Simulation summary

single Ru adatom on the W(110) surface whose outermost layer is one-quarter Sn by r²SCAN+rVV10 (remark: this method missed its lab check on metal adatoms; the added element's arrangement is assumed) -> ΔE_ads from the free atom (negative = exothermic) -5.681 eV
single nitrogen atom on the (111) face of platinum by r²SCAN+rVV10 (remark: not checked against measurements; the program warned about an electronic state) -> ΔE_ads from the free atom (negative = exothermic) -4.624 eV
Ru on Mo(110)-supported pseudomorphic bilayer Ta (one adatom) by RPBE (remark: the same calculation in r2SCAN+rVV10 missed its lab check on metal adatoms; the added element's arrangement is assumed) -> ΔE_ads from the free atom (negative = exothermic) -6.117 eV
single Ru adatom on one pseudomorphic layer of Cu grown on Rh(111) by RPBE (remark: the same calculation in r2SCAN+rVV10 missed its lab check on metal adatoms; the adatom is metastable, as it's lower once it enters or rearranges the surface; it's partly embedded in the top layer; functionals disagree on its spin; the added element's arrangement is assumed) -> ΔE_ads from the free atom (negative = exothermic) -3.116 eV
Ru adatom on Ru(1 ML)/Ir(111), pseudomorphic by PBEsol (remark: the same calculation in r2SCAN+rVV10 missed its lab check on metal adatoms; the added element's arrangement is assumed) -> ΔE_ads from the free atom (negative = exothermic) -6.657 eV
a single W adatom on Cu(111) by r²SCAN+rVV10 (remark: this method missed its lab check on metal adatoms) -> ΔE_ads from the free atom (negative = exothermic) -3.137 eV
a single Co adatom on Co(0001) under 1.5% of biaxial tension by RPBE (remark: the same calculation in r2SCAN+rVV10 missed its lab check on metal adatoms) -> ΔE_ads from the free atom (negative = exothermic) -3.396 eV
single Mo adatom on the Ru(0001) surface whose outermost layer is one-quarter Cr by RPBE (remark: the same calculation in r2SCAN+rVV10 missed its lab check on metal adatoms; the added element's arrangement is assumed) -> ΔE_ads from the free atom (negative = exothermic) -4.930 eV